La2O3(0001) (hexagonal), starting from the bare surface, with 0.8 O per square nanometre exchanged for 2 Cl apiece, reaction O(surface) + 2 HCl(g) → 2 Cl(surface) + H2O(g), 1.20 nm^2 surface supercell
functional: RPBE//r²SCAN+rVV10
remark: not checked against measurements
average reaction energy from zero to this coverage: -1.76 eV

GaN(10-10), with one NH2 on each top Ga and one H on each top N, after replacing 6.1 NH2 per nm² by F, reaction NH2(surface) + 1/2 F2(g) → F(surface) + 1/2 N2(g) + H2(g), 0.99 nm² cell
functional: RPBE//r²SCAN+rVV10
remark: not checked against measurements
average reaction energy from zero to this coverage: -2.73 eV

initially bare Ge(100), with buckled dimers (p(2×2)), after adsorbing 7.8 Cl per nm², reaction Cl(g) → Cl(surface), 1.28 nm² cell
functional: HSE06//r²SCAN+rVV10
remark: r2SCAN+rVV10 missed its lab check on metals; a rebuilt layer, which a real surface needn't reach
average reaction energy from zero to this coverage: -3.07 eV

initially bare diamond(100), with symmetric dimers (2×1), after adsorbing 11.9 HF per nm², reaction HF(g) → HF(surface, split or whole), 1.01 nm^2 surface supercell
functional: r²SCAN+rVV10
remark: this method missed its lab check on metals; r2SCAN+rVV10's magnetism here may be an artefact
average reaction energy from zero to this coverage: -2.32 eV
mean energy change of the reaction on going from 7.9 nm⁻² to this coverage: -0.39 eV

hydroxylated monoclinic ZrO2(001), with 7.5 bridging OH per nm², after replacing 1.9 OH per nm² by Br, reaction OH(surface) + HBr(g) → Br(surface) + H2O(g), 1.07 nm² cell
functional: RPBE//r²SCAN+rVV10
remark: not checked against measurements
average reaction energy from zero to this coverage: -0.09 eV
mean energy change of the reaction on going from 0.9 nm⁻² to this coverage: -0.26 eV

HCl/Si(111)-(2×2) (adatoms plus rest atoms) at 7.8 HCl nm⁻², from the clean surface, reaction HCl(g) → HCl(surface, split or whole), 1.53 nm^2 surface supercell
functional: RPBE//r²SCAN+rVV10
remark: r2SCAN+rVV10 missed its lab check on metals; a rebuilt layer, which a real surface needn't reach
average reaction energy from zero to this coverage: -1.30 eV
mean energy change of the reaction on going from 5.9 nm⁻² to this coverage: 0.04 eV

Cl adsorbed on clean ZrN(100), coverage 9.5 nm⁻², reaction 1/2 Cl2(g) → Cl(surface), 0.84 nm^2 surface supercell
functional: r²SCAN+rVV10
remark: not checked against measurements
average reaction energy from zero to this coverage: -2.95 eV
mean energy change of the reaction on going from 7.2 nm⁻² to this coverage: -2.54 eV

O adsorbed on clean GaAs(110), coverage 0.7 nm⁻², reaction O(g) → O(surface), 1.35 nm^2 surface supercell
functional: RPBE//r²SCAN+rVV10
remark: r2SCAN+rVV10 missed its lab check on metals; a rebuilt layer, which a real surface needn't reach
average reaction energy from zero to this coverage: -4.59 eV

1L-MoS2 after adsorption of 5.7 H/nm², reaction H(g) → H(surface), 1.40 nm^2 surface supercell
functional: RPBE//r²SCAN+rVV10
remark: not checked against measurements; a rebuilt layer, which a real surface needn't reach; its electronic state is in doubt
average reaction energy from zero to this coverage: -1.18 eV

initially clean monoclinic WO3(001) with 5.5 HBr per nm² adsorbed, reaction HBr(g) → HBr(surface, split or whole), 1.08 nm^2 surface supercell
functional: HSE06//r²SCAN+rVV10
remark: not checked against measurements
average reaction energy from zero to this coverage: -0.48 eV
mean energy change of the reaction on going from 3.7 nm⁻² to this coverage: -0.49 eV

initially clean Nb(110) after adsorption of 6.5 O atoms per nm², reaction O(g) → O(surface), 0.92 nm^2 surface supercell
functional: r²SCAN+rVV10
remark: this method missed its lab check
average reaction energy from zero to this coverage: -8.02 eV

AlN(10-10) terminated by one NH2 per top Al and one H per top N, after NH2→Br substitution of 1.1 per nm², reaction NH2(surface) + 1/2 Br2(g) → Br(surface) + 1/2 N2(g) + H2(g), 0.93 nm^2 surface supercell
functional: RPBE//r²SCAN+rVV10
remark: not checked against measurements
average reaction energy from zero to this coverage: -0.53 eV

4H-SiC(11-20) + 0.9 HCl/nm² (adsorbed on the bare surface), reaction HCl(g) → HCl(surface, split or whole), 1.07 nm^2 surface supercell
functional: HSE06//r²SCAN+rVV10
remark: r2SCAN+rVV10 missed its lab check on metals
average reaction energy from zero to this coverage: -3.21 eV

initially clean W(110) after adsorption of 3.5 I atoms per nm², reaction 1/2 I2(g) → I(surface), 0.85 nm^2 surface supercell
functional: r²SCAN+rVV10
remark: this method missed its lab check
average reaction energy from zero to this coverage: -2.73 eV
mean energy change of the reaction on going from 1.2 nm⁻² to this coverage: -2.71 eV

initially clean NiSi(010) (Pnma setting, b the shortest axis) after adsorption of 7.1 O/nm², reaction H2O(g) → O(surface) + H2(g), 1.13 nm^2 surface supercell
functional: RPBE//r²SCAN+rVV10
remark: not checked against measurements; a rebuilt layer, which a real surface needn't reach; the starting surface has a lower form
average reaction energy from zero to this coverage: -0.96 eV

rearranged OH-terminated amorphous Al2O3 after adsorption of 0.9 HCl/nm², reaction HCl(g) → HCl(surface, split or whole), 1.11 nm^2 surface supercell
functional: RPBE//r²SCAN+rVV10
remark: not checked against measurements; a rebuilt layer, which a real surface needn't reach; one patch of a glass that a learned potential made
average reaction energy from zero to this coverage: -1.13 eV